Calculated properties

- LiZr2(AsO4)3 (R-3c): r2SCAN band gap pressure coefficient 5.7 meV/GPa, calculated V(dE_g/dV) -0.38 eV, calculated slope of the minimum direct gap vs. ln(V/V0) -0.38 eV, modulus of hydrostatic compression 66.7 GPa